Computed values

LDA predicts that HfTaMoC3 [C2/c] (remark: doubtful: it includes the strain energy of another functional's geometry) has a ΔHf of -0.55 eV per atom.